SnIn2Rh2, (10-10)-oriented film, thickness: approx. 8 Å, indexing: ordered cell, substitution: Pb for outermost In by DFT (r2SCAN) => calculated band-gap energy 0.00 eV
Pd8Fe2Sb (C2/m) by hybrid DFT (HSE06) => calculated band-gap energy 0.00 eV
AlHf4C2Se (11-20) surface (P-6m2), d_slab = 8.3 Å by HISS => calculated band-gap energy 0.00 eV
GaScMg (10-10) surface (P6_3/mmc), d_slab = 12.3 Å by hybrid DFT (HSE06) => calculated band-gap energy 0.00 eV
CsCaInBr6 (P312), (11-20) surface, 7.2 Å film by hybrid DFT (HSE06) => calculated band-gap energy 3.70 eV
MnTa3 (110) surface (P4/mmm), d_slab = 8.8 Å by hybrid DFT (HSE06) => calculated band-gap energy 0.00 eV
BaFeRhAs2 (I-4m2), (100) surface, 4.0 Å film by DFT (r2SCAN) => calculated band-gap energy 0.00 eV
Zn2BeSe2Te (11-20) surface (P3m1), d_slab = 8.0 Å by HSE12s => calculated band-gap energy 3.08 eV
Sn6S2SeTe3 (010) surface (C2/m), d_slab = 12.9 Å by hybrid DFT (HSE06) => calculated band-gap energy 1.01 eV
orthorhombic KCNS (010) surface, d_slab = 13.1 Å by HSE06@PBE => calculated band-gap energy 5.29 eV
Zn2SeTe (010) surface (Cm), d_slab = 6.2 Å by r2SCAN+D4 => calculated band-gap energy 2.25 eV; vs observed: bulk ZnSe0.5Te0.5 (alloy, F-43m): band gap = 2.12 eV
GaZr2N (R3m) by HISS => calculated band-gap energy 0.00 eV